crystal, space group, method, formation energy per atom [eV/atom]
BiGaO3, P31, DFT (r2SCAN), -1.64
SrSnNbN3, P21/c, r²SCAN+rVV10, -0.95
NiScAlS4, Pnma, HSE06+D3, -1.47
MnGaSi, Cmmm, DFT (r2SCAN), -0.14